With r2SCAN meta-GGA, we obtain for NbPt6In in #123 a resistivity times mean free path along worst axis of 72.7 ×10⁻¹⁶ Ω m².
With r2SCAN meta-GGA, we obtain for MoRhIr4 in Cmmm a resistivity times mean free path along worst axis of 12.7 ×10⁻¹⁶ Ω m².
Calculations on AgAuF in #156 with r2SCAN meta-GGA yield a resistivity times mean free path along worst axis of 94.1 ×10⁻¹⁶ Ω m².
With r2SCAN meta-GGA, we obtain for Pd8Sn2Bi in #12 a resistivity times mean free path along worst axis of 16.2 ×10⁻¹⁶ Ω m².
Calculations on Ba3Ge2Bi2 in #71 with r2SCAN+rVV10 yield a resistivity times mean free path along worst axis of 75.9 ×10⁻¹⁶ Ω m².
With r2SCAN meta-GGA, we obtain for ScRuRhAl in Pmmm a resistivity times mean free path along worst axis of 12.9 ×10⁻¹⁶ Ω m².
With r2SCAN meta-GGA, we obtain for La7Co2Sn3 in #65 a resistivity times mean free path along worst axis of 166 ×10⁻¹⁶ Ω m².
Calculations on Sr2Ag2Ga in #12 with r2SCAN meta-GGA yield a resistivity times mean free path along worst axis of 41.5 ×10⁻¹⁶ Ω m².